Calculated properties

Task: estimate the rVV10 result for MgZrNi4 in F-43m, no. 216.
Answer: ω_max(Γ) of the simulation cell 343.9 cm⁻¹, ν_VRH 0.300, polycrystalline longitudinal sound velocity 5.858 km/s, speed of sound (shear waves, polycrystal) 3.129 km/s and Debye temperature (elastic) 435.0 K

Q: What does PET-OMat-S (machine-learned potential) give for Zr6SnPb in P-6m2 (1 + 1 superlattice)?
A: The ω_max(Γ) of the simulation cell is 184.6 cm⁻¹.

Q: What does PET-OMat-S (machine-learned potential) give for CsAuHgTeSe in Aem2, no. 39 (1 + 1 superlattice)?
A: The ω_max(Γ) of the simulation cell is 209.9 cm⁻¹.

Q: What does MACE-MPA-0 (machine-learned potential) give for La2CoNi in P-3m1 (1 + 1 superlattice)?
A: The ω_max(Γ) of the simulation cell is 159.1 cm⁻¹.

Q: What does PBEsol give for aluminum nitride (AlN) in F-43m, no. 216?
A: The ω_max(Γ) of the simulation cell is 651.5 cm⁻¹.

Task: estimate the EAM (force field) result for Mg2Pd3Au3 in Pmm2, no. 25 (1 + 1 superlattice).
Answer: ω_max(Γ) of the simulation cell 316.1 cm⁻¹

Q: What does PBEsol give for WRh2Ni in Amm2, no. 38?
A: The ω_max(Γ) of the simulation cell is 279.9 cm⁻¹.

Task: estimate the EAM (force field) result for MoWPt4Co2 in Amm2, no. 38 (1 + 1 superlattice).
Answer: ω_max(Γ) of the simulation cell 220.9 cm⁻¹

Task: estimate the PET-MAD-S 1.6 (machine-learned potential) result for Sr3MgSe2S2 in P4mm, no. 99 (2 + 2 superlattice).
Answer: ω_max(Γ) of the simulation cell 343.1 cm⁻¹

Q: What does PET-OMat-S (machine-learned potential) give for Ba2Sr2SeSTe2 in Pmm2, no. 25 (1 + 1 superlattice)?
A: The ω_max(Γ) of the simulation cell is 194.6 cm⁻¹.

Task: estimate the PBEsol result for CsTlNiSe2 in Imm2.
Answer: ω_max(Γ) of the simulation cell 283.9 cm⁻¹

Task: estimate the SevenNet-0 (machine-learned potential) result for HfZrFeNi in Amm2, no. 38.
Answer: ω_max(Γ) of the simulation cell 216.4 cm⁻¹

Task: estimate the CHGNet 0.3.0 (machine-learned potential) result for stannous tungstate (SnWO4) in I41md, no. 109.
Answer: ω_max(Γ) of the simulation cell 634.6 cm⁻¹

Q: What does MACE-MPA-0 (machine-learned potential) give for La2TaNbO8 in Cm, no. 8 (1 + 1 superlattice)?
A: The ω_max(Γ) of the simulation cell is 791.3 cm⁻¹.

Q: What does SevenNet-0 (machine-learned potential) give for LaPdGa2Ge in Imm2?
A: The ω_max(Γ) of the simulation cell is 206.4 cm⁻¹.

Task: estimate the SevenNet-l3i5 (machine-learned potential) result for AgAuC2O6 in R-3, no. 148 (1 + 1 superlattice).
Answer: ω_max(Γ) of the simulation cell 1267 cm⁻¹